Simulation summary

Within PBEsol, a (11-20) thin film of MoRuGe (about 8 Å thick, orientation given in the ordered crystal's axes, with cobalt in place of the outermost ruthenium) is found to have a calculated VBM–CBM gap of 0.00 eV.
Within PBEsol, neutral Ga_Cu in tetragonal Sc2CuGa2 (space group P4/mbm) (supercell of 30 atoms) is found to have an electronic density of states near the Fermi level (within about 0.4 eV) of 0.583 states/eV per atom.
The (11-20) surface of Sb3Te2 (space group R-3m) (10.5 Å film) was studied in LDA, where its electronic density of states near the Fermi level (within about 0.2 eV) equals 0.447 states/eV per atom.
monoclinic BaS6 (space group C2/c) was studied in HSE06, where its ΔE_f equals -0.58 eV atom⁻¹.
monoclinic VNbO4 (1 1 0) (space group C2/c) (film thickness 8.8 Å) was studied in HSE12, where its net magnetic moment μ equals 0.33 μB per atom.
Within r2SCAN, trigonal CsMnBiCl6 (11-20) (space group P312) (film thickness 3.4 Å) is found to have a maximum atom-resolved spin moment of 4.376 μB.
monoclinic SrPt2As2 (0 1 0) (space group P21/c) (film thickness 8.9 Å) was studied in r2SCAN, where its mean nearest-neighbor separation equals 2.613 Å, its geometric slab thickness excluding atomic radii equals 7.111 Å and its minimum distance between any two atoms equals 2.449 Å.
Within r2SCAN, orthorhombic Nb4SiC2 (space group Cmcm) is found to have an a-axis lattice constant of 3.299 Å, a length of lattice vector b of 10.44 Å and a unit-cell edge length c of 11.09 Å.
Within TASK, Ca substituting for Zn in ZnTe (space group F-43m) (1 in 16) is found to have a calculated max. energy gap near E_F of 2.548 eV and a calculated gap between the highest occupied and lowest unoccupied levels of 2.548 eV. As measured, undoped ZnTe (F-43m) has a band gap of 2.26 eV (298 K).
Within PBEsol, neutral V_Pd (13-fold site) in rhombohedral ordered PdGa0.25Al0.75 (space group R3) (32-atom cell, chemical potentials of the pure elements) is found to have a formation energy E_f of 2.25 eV.
N substituting for S in Li4SSe (space group P4/mmm) (1 in 4) was studied in r2SCAN, where its a-axis lattice constant equals 4.065 Å, its unit-cell edge length c equals 5.716 Å, its avg. dopant–NN distance (8 neighbors) equals 2.332 Å and its lattice volume change on a per-atom basis equals -4.367 %.
Pt2AgS3 (space group P-3m1) was studied in B1WC, where its volume per atom equals 18.1 Å³ per atom.